DFT results

rhombohedral In$_{3}$VO$_{7}$ (space group R3m, no. 160) (+1% (0001) biaxial strain) was studied in hybrid DFT (HSE06), where its lattice parameter a equals 8.753 Å, its lattice constant c equals 7.441 Å, its crystallographic density D$_{x}$ equals 5.119 g/cm^3, its mean nearest-neighbour distance equals 1.892 Å, its shortest In–neighbor distance in the first coordination shell equals 2.054 Å and its longest In bond length in the first coordination shell equals 2.281 Å.
Within DFT (r2SCAN), tetragonal TaNbPd (space group P4/nmm, no. 129) (-4.5% (001) biaxial strain) is found to have a lattice parameter a of 3.143 Å, a lattice constant c of 9.949 Å, a crystallographic density D$_{x}$ of 12.85 g/cm^3, a mean nearest-neighbour distance of 2.711 Å, a shortest Nb–neighbor distance in the first coordination shell of 2.778 Å and a longest Nb bond length in the first coordination shell of 3.437 Å.